Simulation summary

- tetragonal HfAu (space group P4/nmm): DFT-r2SCAN gold electric field gradient (Vzz) -17.8 ×10²¹ V/m², quadrupole asymmetry parameter for gold 0.00
- tetragonal HfPt₁₂Sn₃ (space group P4/mmm): DFT-r2SCAN hafnium electric field gradient (Vzz) -0.81 ×10²¹ V/m², size of the Hf NMR quadrupolar coupling CQ 65.7 MHz, Hf NQR frequency ν_NQR (highest line) 14.1 MHz
- Rh3IrCu (space group P-1): DFT-r2SCAN iridium electric field gradient (Vzz) 6.81 ×10²¹ V/m², quadrupole asymmetry parameter for iridium 0.32, size of the Ir NMR quadrupolar coupling CQ 134 MHz, Ir NQR frequency ν_NQR (highest line) 68.3 MHz
- Pd4Au4In (space group I4/mmm): DFT-r2SCAN gold electric field gradient (Vzz) 5.97 ×10²¹ V/m², quadrupole asymmetry parameter for gold 0.04
- tetragonal Hg₂NbBr₅ (space group I4mm): r2SCAN+rVV10 mercury electric field gradient (Vzz) -23.9 ×10²¹ V/m², quadrupole asymmetry parameter for mercury 0.41, size of the Hg NMR quadrupolar coupling CQ 224 MHz, Hg NQR frequency ν_NQR (highest line) 115 MHz
- orthorhombic BaPtGe₂ (space group Cmcm): DFT-r2SCAN platinum electric field gradient (Vzz) 13.6 ×10²¹ V/m², quadrupole asymmetry parameter for platinum 0.66
- monoclinic Y₃NiIr (space group C2/m): DFT-r2SCAN iridium electric field gradient (Vzz) 18.4 ×10²¹ V/m², quadrupole asymmetry parameter for iridium 0.48
- NbPtAl (space group P63/mmc): DFT-r2SCAN platinum electric field gradient (Vzz) 9.77 ×10²¹ V/m², quadrupole asymmetry parameter for platinum 0.00
- rhombohedral Y₂Ir₃Cu (space group R3̄m): DFT-r2SCAN iridium electric field gradient (Vzz) -23.8 ×10²¹ V/m², quadrupole asymmetry parameter for iridium 0.71, size of the Ir NMR quadrupolar coupling CQ 470 MHz, Ir NQR frequency ν_NQR (highest line) 254 MHz
- Zr3Ir2AuZn3 (space group P-62m): DFT-r2SCAN iridium electric field gradient (Vzz) 34.0 ×10²¹ V/m², quadrupole asymmetry parameter for iridium 0.00
- ThOs2Si2 (space group I4/mmm): DFT-r2SCAN osmium electric field gradient (Vzz) 10.2 ×10²¹ V/m², quadrupole asymmetry parameter for osmium 0.00
- HgSnF6 (space group R-3): DFT-r2SCAN mercury electric field gradient (Vzz) -4.52 ×10²¹ V/m², quadrupole asymmetry parameter for mercury 0.00, size of the Hg NMR quadrupolar coupling CQ 42.3 MHz, Hg NQR frequency ν_NQR (highest line) 21.2 MHz